{"formula": "cubic spinel germanium(IV) nitride", "case": "-1% uniaxial deformation along [110]", "xc": "PET-OMAD-S (machine-learned potential)", "ΔE vs. the undeformed cell [meV/atom]": 1.287, "uniaxial stress (tension positive) [GPa]": -4.161}
{"formula": "Ga2AlPAs2", "sg": "Cm", "case": "+2% biaxial strain in the (001) plane", "xc": "DFT (PBEsol)", "electron effective mass m* [m_0]": 0.07}